First-principles data

r2SCAN gives aluminum trichloride (AlCl3) [R-3c] a bulk elastic modulus of 45 GPa.